r2SCAN run on RbZn₂P₃O₁₀ (C2/c, monoclinic) finished: number of 4p electrons per rubidium atom in filled states = 6.0, centroid of the occupied Rb 4p PDOS (E_VBM = 0) = -8.07 eV, number of 3d electrons per zinc atom in filled states = 9.9, centroid of the occupied Zn 3d PDOS (E_VBM = 0) = -3.67 eV, number of 3p electrons per phosphorus atom in filled states = 1.1, centroid of the occupied P 3p PDOS (E_VBM = 0) = -5.41 eV
r²SCAN+rVV10 run on CsAgBi₂O₄ (C2/m, monoclinic) finished: number of 6p electrons per bismuth atom in filled states = 1.5, centroid of the occupied Bi 6p PDOS (E_VBM = 0) = -3.35 eV, number of 2p electrons per oxygen atom in filled states = 5.0, centroid of the occupied O 2p PDOS (E_VBM = 0) = -2.45 eV